r²SCAN gives Li3Pb (space group Fm-3m) a ħω_p of 5.91 eV, an RMS Fermi velocity of 8.91 ×10⁵ m/s and a resistivity–mean free path product (ρλ) of 12.7 ×10⁻¹⁶ Ω m². r²SCAN gives SrCa3Au (space group Pm-3m) a minimum Ca–Au interatomic distance of 2.93 Å and a minimum Sr–Ca interatomic distance of 4.14 Å. r²SCAN predicts that Fe3MnP4 (space group Pm) has a manganese 3d occupation number per atom of 6.0, a normalized first moment of the occupied Mn 3d projected density of states about EF of -2.56 eV, an iron 3d occupation number per atom of 7.0, a normalized first moment of the occupied Fe 3d projected density of states about EF of -2.41 eV, a phosphorus 3p occupation number per atom of 3.6 and a normalized first moment of the occupied P 3p projected density of states about EF of -5.11 eV. r²SCAN predicts that BaMgGa3 (space group I-4m2) has a CIELAB lightness of 80, a CIELAB a* of 0.00, a colour coordinate b* of -2 and a colour coordinate C* (CIELAB) of 2.